DFT results

the reaction Ru(acac)3(g) → Ru(s) + 9/2 C2H4(g) + 6 CO(g) + 3/2 H2(g), acac: acetylacetonate / ωB97M(2) with measured sublimation enthalpies (remark: the same calculation in ωB97M-V missed its lab check) / enthalpy of reaction at 298 K 6.94 eV